DFT results

alpha-quartz SiO2, (Cu_i–Hf_Si) defect complex, charge 0, spin 1/2, about C1 symmetry, nucleus: Cu with 2 O at 2.14 to 2.17 Å and 1 Hf at 2.61 Å, part of the defect and with the most spin by r2SCAN on HSE06 geometries (remark: not checked against measurements; this charge is never the stable one) -> ⁶³Cu quadrupole coupling constant CQ 14.7 MHz